DFT results

DD-RSH-CAM gives Ru on Zn's site in zinc-blende ZnS (space group F-43m) a minimum Ru–S interatomic distance in charge state -1 of 2.40 Å and an off-center distance of the Ru dopant, charge state -1 of 0.01 Å.